DFT results

Li4Sc5Po6Te4 (P-3m1), (0001) surface
functional: r2SCAN+rVV10
work function φ: 6.13 eV

La3Sn (Pm-3m), (221) surface
functional: PBE
work function φ: 2.70 eV

ScRhSi(101) slab (Pnma)
functional: r²SCAN
work function φ: 3.39 eV

NaPb3(110) slab (Pm-3m)
functional: r2SCAN+rVV10
work function φ: 3.76 eV

NbTc(100) slab (Pm-3m)
functional: PBE
work function φ: 3.36 eV

AcCuC(11-2) slab (C2/m)
functional: r²SCAN
work function φ: 2.65 eV

BeWN2 (P63mc), (10-10) surface, another cut
functional: r²SCAN
work function φ: 5.72 eV

Pd2ZrGa(111) slab (Fm-3m)
functional: r²SCAN
work function φ: 4.74 eV

CsPt5GaTe2 (P4/mmm), (001) surface
functional: r2SCAN+rVV10
work function φ: 1.62 eV

YbScAu2(110) slab (Fm-3m)
functional: r2SCAN+rVV10
work function φ: 3.39 eV

ScPd2Pb(110) slab (Fm-3m)
functional: r2SCAN+rVV10
work function φ: 4.11 eV

Pt3P2 (Ibam), (141) surface
functional: r²SCAN
work function φ: 5.20 eV

LiYPd2(111) slab (Fm-3m)
functional: r²SCAN
work function φ: 3.47 eV

ReP2(110) slab (C2/m)
functional: r²SCAN
work function φ: 5.02 eV

germanium monoarsenide(100) slab (I4mm)
functional: r²SCAN
work function φ: 4.79 eV

L10 PtZn(101) slab
functional: PBE
work function φ: 4.94 eV

ZrGaSb (P4/nmm), (001) surface
functional: r²SCAN
work function φ: 4.30 eV

SrPd(110) slab (Pm-3m)
functional: PBE
work function φ: 2.81 eV

Hf2PdH2(103) slab (I4/mmm)
functional: r²SCAN
work function φ: 4.02 eV

LaRuGe(001) slab (P4/nmm)
functional: PBE
work function φ: 2.25 eV

CaRuP (P4/nmm), (001) surface
functional: r2SCAN+rVV10
work function φ: 3.10 eV